DFT results

At the r2SCAN level, N on Ge's site at the Lomer edge dislocation in Ge in Fd-3m (Burgers vector 1/2⟨110⟩, line along ⟨110⟩, glide plane (001), core structure: 5/7 ring, one defect per 16.1 Å of line) (remark: this method missed its lab check in Si; the clean dislocation would itself be charged; the crystal between the cell's cores is strongly sheared) shows a segregation energy to the dislocation for charge state +1, sign chosen so that positive means attraction of 2.02 eV.